Computed values

VASP (PBE) run on hydrogen-terminated (111) diamond surface strained by −1% (remark: counted from the hydrogen-terminated face) finished: added surface stress = 0.000 N/m
PBEsol run on (2/3 ML I + 1/3 ML H)/Si(111) under an applied strain of +1% (remark: counted from the hydrogen-terminated face) finished: added surface stress = -0.425 N/m